HSE06 ΔSCF on r²SCAN+rVV10 geometries run on a-Si3N4 with 4.3 NH2/nm² and 4.3 NH/nm², N atom (bonded to 2 C and Ti, and to Si of the surface) of intact adsorbed Ti(NMe2)4, surface coverage 0.86 nm⁻² (remark: its lab check passed, but had no case like this; one small patch, and a learned potential made the glass; the surface is metastable, as it has a lower form; partly dissociated, with a bond stretched by over 18%; a bond of the surface opens) finished: nitrogen 1s ionisation energy referred to the adsorbate-free surface's vacuum level after calibration against a single measured line = 403.53 eV, EB(N 1s) − EB(substrate N 1s) = 2.46 eV
HSE06 ΔSCF on r²SCAN+rVV10 geometries run on amorphous SiO2 with 4.1 OH groups/nm², N atom (in C9H24HfN3; bonded to 2 C and Hf; accepting an H bond from O) of the adsorbed product of the step O-H* + Hf(NEtMe)4 → O-Hf(NEtMe)3* + HNEtMe, surface coverage 0.69 nm⁻² (remark: its lab check passed, but had no case like this; one small patch, and a learned potential made the glass; the surface is metastable, as it has a lower form; the product may have lower forms) finished: nitrogen 1s ionisation energy referred to the adsorbate-free surface's vacuum level after calibration against a single measured line = 403.73 eV
PBEsol ΔSCF on r²SCAN+rVV10 geometries run on clean (100) surface of silicon with p(2×2) ordering of buckled dimers, N atom (in C8H24N4Ta; bonded to 2 C and Ta, and to Si of the surface) of reacted Ta(NMe2)5 (split into C6H18N3Ta (on Si) and 2 × C2H6N (on Si)), surface coverage 0.85 nm⁻² (remark: its lab check passed, but had no case like this; other products may be lower) finished: nitrogen 1s ionisation energy referred to the adsorbate-free surface's vacuum level after calibration against a single measured line = 404.13 eV
RPBE ΔSCF on r²SCAN+rVV10 geometries run on bare TiN(100), surface N atom (bonded to 5 Ti, and to Si of the adsorbate; 0.2 Å above the adsorbate-free surface's top heavy atom) beside intact adsorbed SiH(NMe2)3, coverage 0.86 per nm² (remark: its lab check passed, but had no case like this) finished: Fermi-referenced N 1s XPS binding energy calibrated to a single measured peak = 397.37 eV, EB(N 1s) − EB(substrate N 1s) = 0.15 eV
HSE06 ΔSCF on r²SCAN+rVV10 geometries run on pristine (-111) facet of m-HfO2, N atom (bonded to 2 C, and to Hf of the surface) of intact adsorbed pyridine, surface coverage 0.76 nm⁻² (remark: its lab check passed, but had no case like this) finished: nitrogen 1s ionisation energy referred to the adsorbate-free surface's vacuum level after calibration against a single measured line = 405.41 eV
PBEsol ΔSCF on r²SCAN+rVV10 geometries run on bare α-Al2O3(0001), N atom (bonded to C and W) of intact adsorbed W(NtBu)2(NMe2)2, coverage 0.73 per nm² (remark: its lab check passed, but had no case like this; less sure, as electrons probably drifted into a level that the hole pulls down) finished: nitrogen 1s ionisation energy referred to the adsorbate-free surface's vacuum level after calibration against a single measured line = 403.54 eV
r²SCAN ΔSCF on r²SCAN+rVV10 geometries run on Ru(0001), with a quarter layer of O in hcp hollows (2×2), N atom (in C6H18N3Ti; bonded to 2 C and Ti, and to Ru of the surface) of the adsorbed product of the step Ti(NMe2)4 → Ti(NMe2)3* + NMe2*, coverage 0.99 per nm² (remark: its lab check passed, but had no case like this; the product may have lower forms) finished: Fermi-referenced N 1s XPS binding energy calibrated to a single measured peak = 398.13 eV
r²SCAN ΔSCF run on HfO2 (amorphous) contacted on both sides by TaN(001), N atom (bonded to 6 Ta at 2.15 to 2.40 Å; 4.4 Å into the electrode from the electrode's outer plane) in a stack (remark: atoms' shifts narrowly missed their lab check; one small model of the interface) finished: XPS binding energy of N 1s with respect to the Fermi level, calibrated to a single experimental line = 397.92 eV, relative N 1s binding energy (mean line inside the electrode set to zero) = 0.04 eV
RPBE ΔSCF on r²SCAN+rVV10 geometries run on gaseous bis(tert-butylamino)silane (SiH2(NHtBu)2), N atom (bonded to H, C and Si; one of 2 alike), molecule in isolation finished: EB(N 1s) (E_vac = 0, calibrated to one experimental line) = 403.47 eV, ΔBE(N 1s) vs. gas-phase NH3 (reference N bonded to 3 H) = -2.05 eV